First-principles data

[HSE06 ΔSCF on r²SCAN+rVV10 geometries] amorphous SiO₂ bearing 4.1 OH groups per square nanometer, C atom (in C2H8NSi; bonded to 3 H and N; one of 2 alike) of the adsorbed product of the step O-SiH(NMe2)2* → O-SiH2(NMe2)* + MeN=CH2 (earlier: SiH(NMe2)3 binds at O-H and loses NMe2 as HNMe2), surface coverage 0.69 nm⁻² (remark: its lab check passed, but had no case like this; one small patch, and a learned potential made the glass; the surface is metastable, as it has a lower form; the product may have lower forms): C 1s binding energy (referenced to the vacuum level of the adsorbate-free surface, calibrated to one measured line) = 291.42 eV
[r²SCAN ΔSCF on r²SCAN+rVV10 geometries] 0.25 ML O(hcp)/Ru(0001)-(2×2), C atom (bonded to H, 2 C and Co; one of 9 alike) of intact adsorbed CoCp2, surface coverage 0.99 nm⁻² (remark: its lab check passed, but had no case like this; the hole is probably overscreened in this small cell): C 1s BE (vs. EF, one-point calibration to experiment) = 285.39 eV
[r²SCAN ΔSCF on r²SCAN+rVV10 geometries] clean (1̄11) face of HfO₂ in the monoclinic phase, C atom (bonded to 3 H and N; C-N 1.48 Å) of intact adsorbed SiMe3(NMe2), surface coverage 0.76 nm⁻² (remark: its lab check passed, but had no case like this): C 1s binding energy (referenced to the vacuum level of the adsorbate-free surface, calibrated to one measured line) = 291.03 eV
[PBEsol ΔSCF on r²SCAN+rVV10 geometries] pristine Mo(110), C atom (bonded to O and 2 C, and to Mo of the surface; C-O 1.46 Å, C-C 1.47 to 1.50 Å, C-surface Mo 2.16 Å) of intact adsorbed hexafluoroacetylacetone (enol), surface coverage 0.89 nm⁻² (remark: its lab check passed, but had no case like this): C 1s BE (vs. EF, one-point calibration to experiment) = 286.12 eV